| compound | symmetry | system | theory | remark | result |
|---|---|---|---|---|---|
| CoRu | R-3m, No. 166 | - | DFT (PBEsol) | - | density of states within about 0.2 eV of the Fermi level 1.389 states/eV per atom; mean Fermi velocity 4.030 10⁵ m/s; spin polarisation near the Fermi level -7.87 %; largest spin moment on one atom 0.917 μB |
| WMo | Cmmm, No. 65 | - | RPBE | - | density of states within about 0.2 eV of the Fermi level 0.534 states/eV per atom; mean Fermi velocity 7.703 10⁵ m/s |
| hcp Sc | P63/mmc | - | DFT (PBEsol) | - | density of states within about 0.2 eV of the Fermi level 1.912 states/eV per atom; mean Fermi velocity 2.470 10⁵ m/s |
| VTiGe2 (100) | Immm, No. 71 | 7.1 Å film | DFT (PBEsol) | - | density of states within about 0.2 eV of the Fermi level 1.080 states/eV per atom |
| Nb2V2CN3 (010) | Cm, No. 8 | 4.6 Å film | revPBE | - | density of states within about 0.2 eV of the Fermi level 0.612 states/eV per atom |
| Ta2WSi6 | C222, No. 21 | - | DFT (PBE) | - | density of states within about 0.2 eV of the Fermi level 0.285 states/eV per atom |
| Bi2TeSe (11-20) | R-3m, No. 166 | 7.0 Å film | DFT (PBEsol) | - | density of states within about 0.2 eV of the Fermi level 0.608 states/eV per atom |
| TiTaRu2 | P4/mmm | - | rVV10 | - | density of states within about 0.2 eV of the Fermi level 0.752 states/eV per atom; mean Fermi velocity 3.200 10⁵ m/s |
| AlCu | P4/mmm | (110) surface, 3.9 Å film | DFT (PBEsol) | - | density of states within about 0.2 eV of the Fermi level 0.387 states/eV per atom |
| MgIn2Sb (010) | Cm, No. 8 | 4.1 Å film | PBE+D3(BJ) | - | density of states within about 0.2 eV of the Fermi level 0.500 states/eV per atom |
| TiMoPt2Ni2 (010) | Cm, No. 8 | 5.5 Å film | DFT (PBEsol) | - | density of states within about 0.2 eV of the Fermi level 0.947 states/eV per atom |
| CaF2-type CoSi2 (110) | - | 5.6 Å film | DFT (PBE) | - | density of states within about 0.2 eV of the Fermi level 0.499 states/eV per atom |
| Au | - | (111) surface slab, about 12 Å thick, with Ag for the outermost Au | DFT (PBEsol) | - | density of states within about 0.2 eV of the Fermi level 0.294 states/eV per atom |
| TiSnS4 | C2/m, No. 12 | nanosheet, 2 layers | DFT (PBE) | doubtful | density of states within about 0.2 eV of the Fermi level 0.147 states/eV per atom |
| L11 CuNi (11-20) | - | 7.4 Å film | DFT (PBEsol) | - | density of states within about 0.2 eV of the Fermi level 1.224 states/eV per atom |
| MnFeB2 | - | (100) surface slab, about 7 Å thick (on the ordered crystal's own axes), with Ru for the outermost Fe | DFT (PBEsol) | - | density of states within about 0.2 eV of the Fermi level 0.467 states/eV per atom; spin polarisation near the Fermi level -54.53 %; largest spin moment on one atom 2.519 μB |